Computed values

The (110) surface of FePd12Pt3 (space group Im-3m) was studied in r2SCAN meta-GGA, where its E_surf equals 1.85 J m⁻². Within r²SCAN+U, a (22-1)-oriented surface of Cu3Ge2Nb2O12 (space group C2/m) (remark: may be polar) is found to have an E_surf of 1.29 J m⁻².